Simulation summary

Q: What does mBJ give for MgZnSnO4 (Pmc21)?
A: The electron effective mass is 0.38 mₑ.

Task: estimate the DFT-PBE result for monoclinic Cd2HgZn2Se4S (Cm).
Answer: electron effective mass 0.05 mₑ